First-principles data

InGaZnO4 quenched into the amorphous state at 270 K ps⁻¹, In atom (with a share of the trapped electrons; neighbours O at 2.05, 2.19, 2.25 and 2.27 Å; nearest metal Zn at 2.93 Å; 1.76 Å from the defect) at an O vacancy (charge 0; the missing O was bonded to 2 In and 1 Zn; nearest metals Zn at 1.7 Å, In at 1.8 Å, In at 2.3 Å, Ga at 3.2 Å and Ga at 3.2 Å) by LAK ΔSCF on r²SCAN geometries (remark: not checked against measurements; a learned potential made the glass) => In 3d core-level binding energy shift relative to the In average in the defect-free film -0.79 eV
amorphous In-Ga-Zn-O (In:Ga:Zn = 1:1:4), In atom (neighbours O at 2.10, 2.13, 2.13, 2.17 and 2.19 Å; nearest metal Ga at 2.98 Å; 2.29 Å from the defect) at an O vacancy (charge +2; the missing O was bonded to 1 In, 1 Ga and 1 Zn; nearest metals In at 2.3 Å, Zn at 2.5 Å, Ga at 2.7 Å, In at 3.4 Å and In at 3.5 Å) by HSE06 ΔSCF on r²SCAN geometries (remark: not checked against measurements; a learned potential made the glass; without the cell's charged background, about 0.2 eV higher per unit of positive charge) => In 3d core-level binding energy shift relative to the In average in the defect-free film 0.36 eV
cubic indium(III) oxide, vacancy-zinc pair (VO–ZnIn), charge +1, on the In site with 6 O at 2.13 to 2.23 Å, atom: In with 5 O at 2.09 to 2.15 Å, 2.4 Å from the defect by HSE06 ΔSCF on r²SCAN geometries (remark: such values missed their lab check, which had only other elements) => indium 3d core-electron binding energy minus its value at the same site in the defect-free lattice 0.88 eV, In 3d core-level binding energy shift relative to the average over In sites in the perfect crystal 0.83 eV
amorphous In-Ga-Zn-O (In:Ga:Zn = 1:1:2), In atom (with a share of the trapped electrons; neighbours O at 2.19, 2.19, 2.19 and 2.37 Å; nearest metal In at 2.86 Å; 2.92 Å from the defect) at an O vacancy holding one H (charge -1; as H on metal; the missing O was bonded to 1 In and 2 Zn; nearest metals Zn at 1.9 Å, Zn at 2.3 Å, Zn at 2.9 Å, In at 2.9 Å and Zn at 3.3 Å) by LAK ΔSCF on r²SCAN geometries (remark: not checked against measurements; a learned potential made the glass; it may ionize in a larger cell; metals trap two of the electrons, and in HSE06 such forms are almost never as stable as charge +1; includes a lasting rearrangement of the glass; without the cell's charged background, about 0.2 eV higher per unit of positive charge) => In 3d core-level binding energy shift relative to the In average in the defect-free film -0.62 eV
amorphous In-Ga-Zn-O (In:Ga:Zn = 4:2:3), In atom (with a share of the trapped electrons; neighbours O at 2.10, 2.13 and 2.23 Å; nearest metal Zn at 2.61 Å; 4.19 Å from the defect) at an O vacancy holding one H (charge -1; as H on metal; the missing O was bonded to 3 In and 1 Zn; nearest metals In at 2.2 Å, In at 2.2 Å, Zn at 2.3 Å, In at 2.3 Å and Ga at 3.2 Å) by LAK ΔSCF on r²SCAN geometries (remark: not checked against measurements; a learned potential made the glass; it may ionize in a larger cell; metals trap two of the electrons, and in HSE06 such forms are almost never as stable as charge +1; without the cell's charged background, about 0.2 eV higher per unit of positive charge) => In 3d core-level binding energy shift relative to the In average in the defect-free film -0.83 eV
amorphous In-Ga-Zn oxide (In:Ga:Zn = 1:2:1), In atom (with a share of the trapped electrons; neighbours O at 2.15, 2.15 and 2.15 Å; nearest metal Ga at 2.67 Å; 2.5 Å from the defect) at interstitial H (charge -1; as a hydroxyl; nearest metals Ga at 2.4 Å, In at 2.5 Å, Ga at 3.0 Å, In at 3.3 Å and Ga at 3.3 Å) by HSE06 ΔSCF on r²SCAN geometries (remark: not checked against measurements; a learned potential made the glass; metals trap two of the electrons, and in HSE06 such forms are almost never as stable as charge +1; includes a lasting rearrangement of the glass; without the cell's charged background, about 0.2 eV higher per unit of positive charge) => In 3d core-level binding energy shift relative to the In average in the defect-free film -0.08 eV
non-crystalline In-Zn oxide of metal composition In:Zn = 2:1, metal with a share of the trapped electrons at an O vacancy holding one H (charge -1; with two electrons trapped on metals) by LAK ΔSCF on r²SCAN geometries (remark: not checked against measurements; a learned potential made the glass; without the cell's charged background, about 0.2 eV higher per unit of positive charge; most sites may ionize in a larger cell; some sites aren't minima in HSE06; most sites include a lasting rearrangement of the glass; most sites are probably less stable than at charge +1) => average In 3d chemical shift at 4 indium sites from the mean indium binding energy in the defect-free film -0.35 eV, lower end of the range of In 3d binding-energy shifts ΔE_b at 4 In sites (zero at the In mean of the film without defects) -0.48 eV, In 3d binding energy minus its mean over In atoms in the defect-free film, highest of 4 sites where the atom in question is In -0.21 eV
amorphous In-Ga-Zn oxide (In:Ga:Zn = 3:1:2), In atom (neighbours O at 2.05, 2.06, 2.09, 2.21 and 2.31 Å; nearest metal Zn at 3.14 Å), defect-free, quenched sample 5 by LAK ΔSCF on r²SCAN geometries (remark: not checked against measurements; a learned potential made the glass) => In 3d core-level binding energy shift relative to the In average in the defect-free film -0.15 eV
non-crystalline In-Ga oxide of metal composition In:Ga = 3:1, In atom (neighbours O at 2.04, 2.13, 2.13, 2.16 and 2.20 Å; nearest metal Ga at 3.20 Å; 3.71 Å from the defect) at interstitial H (charge +1; as a hydroxyl; nearest metals In at 2.6 Å, In at 2.7 Å, In at 2.8 Å, Ga at 2.9 Å and In at 3.5 Å) by r²SCAN ΔSCF (remark: not checked against measurements; a learned potential made the glass; without the cell's charged background, about 0.2 eV higher per unit of positive charge) => In 3d core-level binding energy shift relative to the In average in the defect-free film -0.04 eV
amorphous In-Ga-Zn-O (In:Ga:Zn = 2:2:1), In atom (neighbours O at 2.01, 2.10, 2.14, 2.21, 2.39 and 2.51 Å; nearest metal Ga at 2.96 Å; 2.54 Å from the defect) at interstitial H (charge +1; as a hydroxyl; nearest metals Zn at 2.3 Å, In at 2.5 Å, Zn at 2.6 Å, In at 2.6 Å and In at 2.8 Å) by HSE06 ΔSCF on r²SCAN geometries (remark: not checked against measurements; a learned potential made the glass; without the cell's charged background, about 0.2 eV higher per unit of positive charge) => In 3d core-level binding energy shift relative to the In average in the defect-free film -0.21 eV
amorphous In-Ga-Zn oxide (In:Ga:Zn = 2:1:1), In atom (with a share of the trapped electrons; neighbours O at 2.17, 2.30, 2.33, 2.36 and 2.43 Å; nearest metal Ga at 2.76 Å; 2.96 Å from the defect) at interstitial H (charge -1; as a hydroxyl; nearest metals Zn at 2.5 Å, Ga at 2.8 Å, In at 2.8 Å, In at 3.0 Å and In at 3.0 Å) by LAK ΔSCF on r²SCAN geometries (remark: not checked against measurements; a learned potential made the glass; it may ionize in a larger cell; metals trap two of the electrons, and in HSE06 such forms are almost never as stable as charge +1; without the cell's charged background, about 0.2 eV higher per unit of positive charge) => In 3d core-level binding energy shift relative to the In average in the defect-free film -0.24 eV
amorphous In-Ga-Zn-O (In:Ga:Zn = 10:1:1), In atom (with a share of the trapped electrons; neighbours O at 2.10, 2.12, 2.20, 2.30 and 2.39 Å; nearest metal In at 3.15 Å; 2.09 Å from the defect) at an O vacancy (charge 0; the missing O was bonded to 3 In; nearest metals In at 1.7 Å, In at 2.1 Å, In at 2.1 Å, In at 3.1 Å and In at 3.6 Å) by LAK ΔSCF on r²SCAN geometries (remark: not checked against measurements; a learned potential made the glass) => In 3d core-level binding energy shift relative to the In average in the defect-free film -0.01 eV
amorphous In-Ga-Zn oxide (In:Ga:Zn = 2:1:2), In atom (with a share of the trapped electrons; neighbours O at 2.08, 2.12, 2.25 and 2.31 Å; nearest metal In at 2.93 Å; 2.76 Å from the defect) at interstitial H (charge -1; as a hydroxyl; nearest metals Zn at 2.4 Å, Ga at 2.5 Å, Ga at 2.6 Å, In at 2.8 Å and Ga at 2.8 Å) by HSE06 ΔSCF on r²SCAN geometries (remark: not checked against measurements; a learned potential made the glass; the structure isn't a minimum in HSE06; it may ionize in a larger cell; metals trap two of the electrons, and in HSE06 such forms are almost never as stable as charge +1; includes a lasting rearrangement of the glass; without the cell's charged background, about 0.2 eV higher per unit of positive charge) => In 3d core-level binding energy shift relative to the In average in the defect-free film -0.45 eV
amorphous In-Ga oxide (In:Ga = 1:1), In atom (with a share of the trapped electrons; neighbours O at 2.09, 2.19, 2.29 and 2.38 Å; nearest metal In at 2.87 Å; 1.55 Å from the defect) at an O vacancy (charge 0; the missing O was bonded to 2 In and 1 Ga; nearest metals In at 1.6 Å, In at 1.8 Å, Ga at 2.2 Å, Ga at 3.6 Å and Ga at 3.7 Å) by r²SCAN ΔSCF (remark: not checked against measurements; a learned potential made the glass) => In 3d core-level binding energy shift relative to the In average in the defect-free film -0.56 eV
amorphous In-Ga-Zn-O (In:Ga:Zn = 3:1:1), In atom (neighbours O at 2.07, 2.10, 2.11, 2.11 and 2.22 Å; nearest metal Ga at 3.18 Å), quenched, defect-free, sample ID 2 by LAK ΔSCF on r²SCAN geometries (remark: not checked against measurements; a learned potential made the glass) => In 3d core-level binding energy shift relative to the In average in the defect-free film -0.05 eV
amorphous In-Ga-Zn-O (In:Ga:Zn = 2:1:3), In atom (with a share of the trapped electrons; neighbours O at 2.12, 2.23, 2.29 and 2.51 Å; H at 2.33 Å; nearest metal In at 2.98 Å; 2.1 Å from the defect) at an O vacancy holding one H (charge -1; as H on metal; the missing O was bonded to 2 In and 1 Zn; nearest metals Zn at 1.8 Å, In at 2.1 Å, In at 2.3 Å, In at 3.3 Å and In at 3.4 Å) by r²SCAN ΔSCF (remark: not checked against measurements; a learned potential made the glass; metals trap two of the electrons, and in HSE06 such forms are almost never as stable as charge +1; includes a lasting rearrangement of the glass; without the cell's charged background, about 0.2 eV higher per unit of positive charge) => In 3d core-level binding energy shift relative to the In average in the defect-free film -0.13 eV